DFT results

VAsTe (space group Immm)
functional: DFT-r2SCAN
Bader partial charge averaged over V sites: 1.14 e
Bader partial charge averaged over As sites: -0.61 e
Bader partial charge averaged over Te sites: -0.54 e

Sr3InP (space group C2/m)
functional: r2SCAN+rVV10
remark: metallic, and in good metals electrons carry most of the heat
B/G ratio: 2.11
longitudinal acoustic velocity: 3.14 km/s
vt: 1.69 km/s
average sound velocity: 1.89 km/s
T_Debye: 169 K
minimum lattice thermal conductivity κ_min: 0.33 W/(m·K)